Computed values

According to DFT-PBEsol, the (1 0 0) surface plane of CoAu<sub>2</sub>Zn<sub>5</sub> (I4/mmm, tetragonal) (7.9 Å film) has a density of electronic states g(E) within roughly 0.2 eV on either side of the Fermi level of 0.369 states/eV per atom.
At the DFT-r2SCAN level, a neutral Pt-on-Zn antisite in ScPt2Zn (I4/mmm) (32-atom cell) shows an average outward relaxation of the first-neighbor shell around the defect of 0.009 Å and a max. displacement of host atoms of 0.104 Å.
According to vdW-DF-cx, a germanium-on-silicon substitution in K<sub>2</sub>SiP<sub>2</sub> (Ibam, orthorhombic) (1 in 6) (remark: doubtful: it includes the strain energy of another functional's geometry) has a ΔE<sub>sub</sub> of 0.57 eV.
At the PET-OMat-S+D3(BJ) (machine-learned potential) level, an arsenic-on-phosphorus substitution (site 1 of 8) in Ga<sub>3</sub>Al<sub>3</sub>B<sub>2</sub>P<sub>8</sub> (R3m, rhombohedral) (1 in 24) shows a ΔE<sub>sub</sub> of 0.12 eV.
At the BEEF-vdW level, the (1 1 0) surface plane of ScZrRuCo (F-43m, cubic) (11.2 Å film) shows a workfunction of 4.16 eV.
At the r2SCAN+SOC level, a neutral vanadium monovacancy (site 3 of 3) in V<sub>6</sub>WMo (P4/mmm, tetragonal) (32-atom cell, from the pure elements) (remark: doubtful: it includes the strain energy of another functional's geometry) shows a formation energy E<sub>f</sub> of 2.97 eV.
At the DFT-r2SCAN level, a neutral Cu-on-Zn antisite (5-fold site) in Ca2Cu4Zn3Al (P-4m2) (30-atom cell) shows an average outward relaxation of the first-neighbor shell around the defect of -0.080 Å and a max. displacement of host atoms of 0.124 Å.
According to HISS, As substituting for Ge (site 3 of 5) in Ge5Si2C (Pm) (1 in 20) (remark: doubtful: a missing or small moment may come from starting with too little spin, or none) has a density of electronic states g(E) within roughly 0.4 eV on either side of the Fermi level of 0.108 states/eV per atom.
According to HSE12, the (001) surface of Gd2S3 (Pnma) (22.6 Å film) (remark: doubtful: it includes the strain energy of another functional's geometry) has a surface energy σ of 1.16 J m⁻².
At the MACE-MPA-0 (machine-learned potential) level, a neutral P vacancy (site 2 of 7) in In7AlP7As (Pm) (32-atom cell, from the pure elements) shows a formation energy E<sub>f</sub> of 1.84 eV.
According to optPBE-vdW, N substituting for As in chalcopyrite CdSiAs2 (I-42d) (1 in 16) (remark: doubtful: it includes the strain energy of another functional's geometry) has a ΔE<sub>sub</sub> of 0.10 eV.
At the rev-vdW-DF2 level, a 2D form of InSbO<sub>3</sub> (R-3, rhombohedral) (1 layer) shows a computed band-gap energy of 3.15 eV.
According to r2SCAN+D3(BJ)+SOC, Ti<sub>2</sub>GeSi<sub>3</sub> (Pmm2, orthorhombic) has a density of electronic states g(E) within roughly 0.2 eV on either side of the Fermi level of 0.421 states/eV per atom.
At the DFT-r2SCAN level, KVCl<sub>6</sub> (Imm2, orthorhombic) (remark: doubtful) shows a directionally averaged hole effective mass (harmonic mean) of 1.524 m₀.
At the DFT-r2SCAN level, the (10-10) surface of Co2NiGa3 (P-3m1) (7.0 Å film) shows a density of electronic states g(E) within roughly 0.2 eV on either side of the Fermi level of 0.519 states/eV per atom, a degree of spin polarisation around E<sub>F</sub> of -25.10 % and a maximum atom-resolved spin moment of 1.491 Bohr magnetons.
At the BEEF-vdW level, the (0 0 1) surface plane of MgFeF<sub>4</sub> (C2/c, monoclinic) (3.6 Å film) shows a maximum atom-resolved spin moment of 3.650 Bohr magnetons.
According to r2SCAN+D3(BJ), CdHg<sub>7</sub>S<sub>3</sub>Te<sub>5</sub> (P1, triclinic) has a computed E<sub>gap</sub> (HOMO-LUMO) of 0.000 eV.
At the DFT-HSE06 level, the (1 0 0) surface plane of MoRu<sub>4</sub>Al<sub>3</sub> (I4/mmm, tetragonal) (4.2 Å film) (remark: doubtful: it includes the strain energy of another functional's geometry) shows a surface energy σ of 2.75 J m⁻².
At the PET-OMat-S (machine-learned potential) level, BaRu<sub>2</sub>Ge<sub>2</sub> (Fddd, orthorhombic) shows a formation energy per atom of -0.43 eV per atom.
According to DFT (LDA), a slab cut parallel to the (001) plane of WNiSi (about 10 Å thick (on the ordered crystal's own axes), with Ti for the outermost W) has a workfunction of 4.02 eV.
According to DFT-PBEsol, the (100) surface of Sc3Pd2 (P4/mbm) (3.6 Å film) has a computed band-gap energy of 0.00 eV.
According to DFT-PBEsol, a lithium-on-silver substitution in La<sub>5</sub>AgSn<sub>2</sub> (I4/mmm, tetragonal) (1 in 4) has a density of electronic states g(E) within roughly 0.4 eV on either side of the Fermi level of 1.062 states/eV per atom.
At the DFT-PBEsol level, a sulfur-on-iodine substitution in cesium magnesium iodide (P6<sub>3</sub>/mmc, hexagonal) (1 in 18) shows a computed widest DOS gap near the Fermi level E<sub>F</sub> of 2.786 eV and a computed E<sub>gap</sub> (HOMO-LUMO) of 0.276 eV. In the lab, undoped CsMgI3 (CsNiCl3 type, P63/mmc) shows a band gap of 4.8 eV (approximate value).
At the DFT-PBEsol level, a hafnium-on-palladium substitution in hexagonal palladium monotelluride (1 in 16) shows a density of electronic states g(E) within roughly 0.4 eV on either side of the Fermi level of 0.536 states/eV per atom.